inward diffusion of O at the Si/Ti-terminated Ti5Si3(0001) surface, 2.1 O atoms/nm², from its most stable site up to 2.15 Å deep to that 2.15 to 4.3 Å deep by RPBE on rescaled rev-vdW-DF2 geometries (remark: not checked against measurements) -> overall electronic energy barrier (w/o ZPVE) 2.41 eV
perovskite BaTiO3 with 1 Zn for Ti and 2 La for Ba in 8 formula units, lowest arrangement found, stress-free, space group Cm by r2SCAN+rVV10 (remark: not checked against measurements) -> mean bond distance around Ba 2.840 angstrom, shortest Ba–ligand distance 2.740 angstrom, effective coordination number (ECoN) of Ba 11.8, largest barium shift from the ideal position 0.10 angstrom, mean bond distance around La 2.691 angstrom, shortest La–ligand distance 2.493 angstrom
α-quartz silicon dioxide, hafnium-on-silicon substitution next to a sulfur-on-oxygen substitution, charge -1, spin 1/2, about C1 symmetry, nucleus: Hf with 3 O at 1.94 to 1.97 Å and 1 S at 2.42 Å, part of the defect and with the most spin by r2SCAN on HSE06 geometries (remark: this charge is never the stable one) -> Voronoi atomic spin population ρ 0.405 electrons
amorphous indium-zinc oxide (1:1 In:Zn), O atom (bonded to 4 In; 3.00 Å from the defect) at an O vacancy (charge 0; the missing O was bonded to 2 In and 2 Zn; nearest metals In at 1.7 Å, In at 2.0 Å, Zn at 2.1 Å, Zn at 2.5 Å and In at 3.6 Å) by HSE06 on r2SCAN geometries (remark: such values missed their lab check; a learned potential made the glass) -> ¹⁷O C_Q -1.89 MHz
gaseous Pt(OAc), name: (acetato)platinum by binary-encounter-Bethe (BEB) theory on G0W0 levels//ωB97X-D3(BJ) (remark: not checked against measurements) -> rate coefficient for ionization by electron impact (Maxwell–Boltzmann distribution, k_BT_e = 2 eV) 6.9e-16 m³/s, rate coefficient for ionization by electron impact (Maxwell–Boltzmann distribution, k_BT_e = 3 eV) 4.7e-15 m³/s, rate coefficient for ionization by electron impact (Maxwell–Boltzmann distribution, k_BT_e = 5 eV) 2.6e-14 m³/s, rate coefficient for ionization by electron impact (Maxwell–Boltzmann distribution, k_BT_e = 10 eV) 1.2e-13 m³/s
gas-phase protolysis Ru(CH3)Cp(CO)2 + HI → Ru(CH3)I(CO)2 + CpH by transition-state theory with Eckart tunneling on ωB97M-V//ωB97X-D3(BJ) (remark: this method missed its lab check on rates) -> log10 P_rxn (per collision, T = 100 °C, high-pressure limit) -20.0, log10 P_rxn (per collision, T = 200 °C, high-pressure limit) -16.7, log10 P_rxn (per collision, T = 300 °C, high-pressure limit) -14.5, log10 P_rxn (per collision, T = 400 °C, high-pressure limit) -13.0
c-silicon, platinum at a substitutional site next to the fluorine interstitial, net spin 1 μB at charge 0 and 0 μB at charge -1, in a metastable form at charge -1 by HISS -> mass-weighted lattice relaxation ΔQ between the 0 and -1 charge states 1.97 amu^½ Å, largest atomic displacement between the 0 and -1 charge states 0.10 angstrom
c-indium sesquioxide, silicon-on-indium substitution next to a zinc-on-indium substitution, charge 0, C1 symmetry, local vibrational mode: the 2nd highest of 4 found about its light atoms, mainly a stretch of O-Si by r2SCAN meta-GGA (remark: the structure may be metastable in r2SCAN) -> kinetic energy distribution (KED) fraction for the more strongly contributing of 2 O atoms located 1.69 Å from the defect Si 0.54, fraction of the mode's kinetic energy localized on the defect's Si atom 0.21, KE(O)/KE(mode) for O at 1.69 Å from defect Si (lower ratio of 2 such atoms) 0.18, mode kinetic energy fraction on O at 1.66 Å from the defect's Si 0.03, vibration angle of the defect's Si atom from a ⟨110⟩ direction 16 deg
a-In–Ga–Zn–O with cation ratio In:Ga:Zn = 2:1:3, Zn atom (bonded to 4 O; 3.90 Å from the defect) at interstitial H (charge +1; as a hydroxyl; nearest metals Ga at 2.5 Å, In at 2.5 Å, Ga at 2.8 Å, Zn at 2.9 Å and In at 2.9 Å) by LAK on r2SCAN geometries (remark: such values missed their lab check; a learned potential made the glass) -> zinc-67 quadrupolar coupling C_Q 36.9 MHz
the reaction SiHCl3* → SiHCl2* + Cl* on Si-terminated CoSi2(111) precovered with 9.0 Cl per nm², 1.12 nm² cell by optB88-vdW//rev-vdW-DF2 (remark: the same calculation in rev-vdW-DF2 missed its lab check on clean surfaces' barriers; the surface itself rearranges; the barrier may be too high, as the path starts above the reactants' lowest state; the saddle has no imaginary mode on a rigid slab; may include a further rebuilding of the surface; the saddle is mainly another motion than the bond's breaking) -> activation energy (Ea) relative to the adsorbed reactant state 3.80 eV
beryllium interstitial in amorphous TaC, relaxed from the largest voids, mean over sites by r2SCAN meta-GGA (remark: this method missed its lab check; a learned potential made the glass; the glass settled further at some sites; single hops understate the barrier to diffusion) -> Em of the easiest single hop 0.90 eV, saddle-point energy of the lowest-barrier hop relative to bulk Be 0.41 eV
bilayer of boron phosphide on WSSe (S-W-Se from the bottom) in AbA Bc stacking, sites lettered from the bottom, anions in capitals, strained to a common lattice by HSE06 on r2SCAN+rVV10 geometries (remark: not checked against measurements) -> theoretical electronic band gap 1.22 eV
gaseous Nb(SiH3)(CO)4 by ωB97X-D3(BJ) -> total dipole moment 3.34 D
amorphous gallium-zinc oxide (1:5 Ga:Zn), Zn atom (bonded to 5 O; to 4 O without the defect; 2.36 Å from the defect) at interstitial H (charge -1; as a hydroxyl; nearest metals Zn at 2.2 Å, Zn at 2.3 Å, Zn at 2.3 Å, Zn at 2.4 Å and Zn at 2.5 Å) by r2SCAN meta-GGA (remark: such values missed their lab check; a learned potential made the glass; it may ionize in a larger cell; metals trap two of the electrons, and in HSE06 such forms are almost never as stable as charge +1) -> zinc-67 quadrupolar coupling C_Q 17.0 MHz, EFG asymmetry parameter η 0.23
monolayer ZrS2 on a polar monolayer of CuGaP2Se6, √3×√3 on 1×1 cells, rotated by 30°, the polar layer strained to fit, the polar layer's dipole towards ZrS2, which lies on its side with the Cu by HSE06 on r2SCAN+rVV10 geometries (remark: not checked against measurements) -> VBM w.r.t. upper vacuum, at K (folded supercell zone) -6.155 eV, layer 1 character of the valence-band maximum (bottom layer = 1) 100 %, layer 2 character of the valence-band maximum (bottom layer = 1) 0.00 %, E_CBM − E_vac(above) at M of the supercell's folded zone -5.100 eV, proportion of the conduction-band-edge state localised in layer 1 from the bottom 1 %, proportion of the conduction-band-edge state localised in layer 2 from the bottom 99 %
O at the bcc W Σ19 (116)[1-10] symmetric tilt boundary, one solute atom per 0.62 nm² by DFT (PBEsol) (remark: the same calculation in r2SCAN missed its lab check) -> E_seg at the most stable segregation site, relative to an interstitial site in bulk W (negative if bound) -3.42 eV
clean Co(0001) surface, C atom (in C5MoO5; bonded to O and Mo, and to 3 Co of the surface) of the adsorbed product of the step Mo(CO)6 → Mo(CO)5* + CO*, coverage 1.19 per nm² by RPBE ΔSCF on r2SCAN+rVV10 geometries (remark: not checked against measurements; the product may have lower forms) -> C 1s core-level shift (work function of the adsorbate-free surface added) with respect to C bound to O and Mo in gaseous molybdenum hexacarbonyl -3.06 eV
hydroxylated α-Al2O3(0001) slab carrying 15.3 bridging OH groups per square nanometer of surface, surface Al atom (bonded to 5 O; 1.4 Å below the adsorbate-free surface's top heavy atom) beside intact adsorbed WOCl4, coverage 0.73 per nm² by r2SCAN+rVV10 (remark: a bond of the surface opens) -> min. Al-O bond distance 1.78 angstrom, longest Al–O bond length 1.91 angstrom
formation of C* and N* from surface-bound CN on the (321) facet of Mo with preadsorbed C at an areal density of 9.0 nm⁻², 1.11 nm² cell by r2SCAN+rVV10//rev-vdW-DF2 (remark: not checked against measurements; the surface itself rearranges; the search may have missed a lower arrangement of the layer; may include a further rebuilding of the surface) -> reaction energy E_rxn, non-interacting separate adsorbates -0.82 eV
bare monoclinic-phase HfO2 (-111) substrate, surface Hf atom (bonded to 6 O, and to F of the adsorbate; 1.3 Å below the adsorbate-free surface's top heavy atom) beside reacted CF2 (split into CF (on Hf and O) and F (on Hf)), coverage 0.76 per nm² by HSE06 ΔSCF on r2SCAN+rVV10 geometries (remark: its lab check passed, but had no case like this; other products may be lower; less sure for a transition metal in a compound) -> Hf 4f7/2 binding energy shift relative to the substrate peak -0.12 eV
β-gallia, lithium-on-gallium substitution next to a tin-on-gallium substitution, charge 0, spin 1/2, on the Ga site with 6 O at a mean 2.00 Å and the Ga site with 6 O at a mean 2.00 Å, about C1 symmetry, nucleus: Ga with 6 O at 1.93 to 2.05 Å, 2.05 Å from the atom with the most spin by PBEsol on HSE06 geometries -> CQ(⁶⁹Ga) 13.8 MHz, Voronoi atomic spin population ρ -0.005 electrons
the aqueous cleavage of the Si-O bond of SiH2(SiH3)-OH (a cluster model of silicon) by water (helped by H3PO4), 3 further explicit waters, etchant at 1 mol/L, associative path by r2SCAN-D4/SMD//B3LYP-D4 (remark: this method missed its lab check; the change with temperature is unreliable) -> log10 k (Eyring, per bond, k in s⁻¹, 80 °C, 1 M etchant) 2.1, log10 k (Eyring, per bond, k in s⁻¹, 160 °C, 1 M etchant) 2.5
planar-constrained hexagonal h-Zn0.67Mg0.33O with 4.17% of the cations replaced by Sr, stress-free, one quasi-random Zn30Mg16Sr2O48 cell by r2SCAN meta-GGA (remark: the same calculation in HSE06 missed its lab check) -> theoretical electronic band gap (counting any defect levels) 1.97 eV
triniobium aluminide (Nb3Al) (Pm-3n, No. 223), unsupported 1.01-nm-thick nanosheet with (110) faces, made, 11 atomic layers, both faces Nb-terminated and cut 0.92 Å above the next Al layer, 300 K, current along [1-10] by PBEsol + non-self-consistent spin-orbit coupling on rescaled r2SCAN geometries (remark: not checked against measurements; functionals differ widely on its moments) -> ballistic conductance per unit width for a Fermi level shift of -0.2 eV 9.30 G₀/nm, ballistic conductance per unit width for a Fermi level shift of -0.1 eV 8.75 G₀/nm, ballistic conductance per unit width for a Fermi level shift of +0.1 eV 6.36 G₀/nm, ballistic conductance per unit width for a Fermi level shift of +0.2 eV 3.96 G₀/nm
gas-phase dissociative electron attachment e⁻ + Zr(OMe)4(OMe2) → Zr(OMe)3(OMe2)⁻ (as loosely held pieces) + OCH3 by PBE0-D3(BJ)//ωB97X-D3(BJ) (remark: not checked against measurements) -> 0 K thermochemical threshold energy 4.61 eV
rutile SnO2 (P42/mnm), Cr on Sn's site, neutral, 2 unpaired electrons, averaged over directions by PBEsol (partly with r2SCAN force constants) + T-matrix and Boltzmann transport (remark: the same calculation in r2SCAN missed its lab check; leaves out scattering by the defect's spin or reorientation; sensitive to a small gap between the defect's levels) -> critical defect concentration for a 10% drop in κL at 300 K 5.2e+19 cm^-3, critical defect concentration for a 50% drop in κL at 300 K 7.8e+20 cm^-3
4H-SiC (P63mc), P on C's site next to a vacancy of C, on the hexagonal site of C and the hexagonal site of C, net spin 1 μB at charge 0 and 0 μB at charge -1 by HSE06 hybrid DFT (remark: one charge is never the lowest (negative U); such values missed their lab check) -> reorganisation energy λ for q = 0, starting at the q = -1 equilibrium geometry 0.60 eV, Huang-Rhys parameter for charge state 0, from the relaxed geometry of charge state -1 20, effective phonon energy ħΩ in charge state 0, along the 0/-1 configuration coordinate 27 meV, reorganisation energy λ for q = -1, starting at the q = 0 equilibrium geometry 0.70 eV, Huang-Rhys parameter for charge state -1, from the relaxed geometry of charge state 0 19, effective phonon energy ħΩ in charge state -1, along the 0/-1 configuration coordinate 33 meV
the aqueous cleavage of the Si-Br bond of SiH3-Br by HF, 3 further explicit waters, etchant at 1 mol/L, associative path by r2SCAN-D4/SMD//B3LYP-D4 (remark: this method missed its lab check) -> free energy of activation ΔG_act (25 °C, max. rise from reactants or any prior minimum) 21.6 kJ/mol, log10 k (Eyring, per bond, k in s⁻¹, 25 °C, 1 M etchant) 9.0
a Si vacancy with added 3 H near the interface of HfSiO4 on Si(001), 3.1 Å into the Si from interface 1, the upper (001) face of Si against HfSiO4 by r2SCAN meta-GGA (remark: one site in one model; this method missed its lab check) -> Si-H bond length, charge state 0 1.498 angstrom, harmonic ν(Si-H) at charge state 0 2131 1/cm, Si-H stretch wavenumber with anharmonic correction, charge 0 2052 1/cm, harmonic Si-D stretching-mode wavenumber in the 0 charge state 1533 1/cm, anharmonic Si-D LVM wavenumber, q = 0 1493 1/cm
V_O with added H near the a-Al2O3/a-SiO2 interface, 0.5 Å into the amorphous Al2O3 from interface 2 by HISS (remark: one site in one model; shallow levels aren't counted; the passivant doesn't stay bonded at the defect; includes a wider rearrangement of the stack; probably a metastable form; its depth differs with its charge) -> equilibrium charge state for EF = E_VBM of a-Al2O3 3 e, equilibrium defect charge in the n-type limit, EF = EC of amorphous Al2O3 -1 e
GaP:Cd (F-43m, N_Cd = 3.9×10²⁰ cm⁻³, 1.56% of Ga sites), periodic array of neutral dopants, at the undoped r2SCAN lattice, no spin-orbit coupling by LAK on r2SCAN geometries (remark: not checked against measurements) -> carrier group velocity at the Fermi surface divided by that of the pristine host band, corrected for the array's zone folding 0.90, band-unfolding weight on the Fermi surface 79 %, contribution of cadmium orbitals to the band on the Fermi surface (FS) 4.2 %, contribution of the replaced host atom to the band at the Fermi surface before doping 0.4 %
(0001)-oriented wurtzite-type Ga0.67Sc0.33N between Hf(0001) electrodes at zero bias, 8 cation planes thick, ordered alloy with zigzag chains of the rarer cation, hcp Hf strained to fit the film, single domain by r2SCAN+rVV10 (remark: not checked against measurements) -> min. principal electrode strain for lattice matching to the film (tensile > 0) 3.8 %, first principal strain ε1 of the electrode lattice-matched to the film (tension positive) 3.8 %